DFT results

hexagonal WRh₃(101̄1) surface in P6₃/mmc, #194, thickness t = 9.6 Å | r2SCAN meta-GGA | surface energy: 3.1 J/m2
rhombohedral MgFeSn₂O₆ in R3, #146, neutral Sn self-interstitial (Snᵢ), periodic cell with 40 atoms | HSE06 hybrid DFT | density of states within about 0.4 eV of the Fermi level: 0.000 states/eV per atom | net spin moment of the cell: 16 μB | largest spin moment on one atom: 3.561 μB
antiperovskite Mn4N in Pm-3m, H substituting for N, 1 in 7 | PBEsol+DMFT | largest lasting moment of a d shell in the paramagnet: 3.862 μB | largest instantaneous moment of a d shell: 3.954 μB
monoclinic ordered AlP₀.₂₅As₀.₇₅ in Pm, #6, neutral As self-interstitial (Asᵢ), periodic cell with 32 atoms | r2SCAN meta-GGA | net spin moment of the cell: 1 μB | largest spin moment on one atom: 0.199 μB